{"compound": "Sn3GeS5Se3", "space_group": "P1", "method": "DFT-PBEsol", "mixing energy relative to Sn4S5Se3 and Ge4S5Se3 in the Cm structure [meV atom⁻¹]": 8.566}